In1 N4 Sc2 Y1 in P4mm by PET-OMAD-S+D3(BJ) (machine-learned potential) → volume 12 Å³/atom